Calculated properties

With hybrid DFT (HSE06), we obtain for InBr2F [C2/m] a computed band gap of 3.90 eV. Calculations on Na2PbTcF8 [P2/m] with hybrid DFT (HSE06) yield a computed band gap of 3.83 eV. With DFT (r2SCAN), we obtain for BiO2 [C2/c] a mean Bader basin volume (Bi) of 15.8 Å³ and a mean Bader basin volume (O) of 13.5 Å³. Calculations on AgZn3Ga4 [C2/m] with DFT (r2SCAN) yield an absorption of a small sphere in water (400 to 700 nm) of 4.2 μm²/μm³ and an absorption of a small sphere in water (700 to 1350 nm) of 1.4 μm²/μm³.